First-principles data

Task: estimate the r2SCAN meta-GGA result for Ga3Al2 (P-1, no. 2).
Answer: formation energy per atom 0.1 eV/atom

Q: What does r2SCAN meta-GGA give for YMgPd4Ga2 (P4/mmm, no. 123)?
A: The formation energy per atom is -0.7 eV/atom.

Task: estimate the r2SCAN+rVV10 result for Hg2SICl (C2/m, no. 12).
Answer: formation energy per atom -0.4 eV/atom

Q: What does r2SCAN+rVV10 give for C18H15Cl3CoN2 (P-1, no. 2)?
A: The formation energy per atom is -0.1 eV/atom.

Task: estimate the r2SCAN+U+rVV10 result for Tl2VCl4 (I4/mmm).
Answer: formation energy per atom -1.3 eV/atom

Q: What does r2SCAN+U give for AgCo2F6 (P-1)?
A: The formation energy per atom is -2.0 eV/atom.

Q: What does r2SCAN+U give for Rb3CeAc2O6 (C2/m)?
A: The formation energy per atom is -2.9 eV/atom.

Task: estimate the r2SCAN meta-GGA result for HfCoRuAl (F-43m, no. 216).
Answer: formation energy per atom -0.7 eV/atom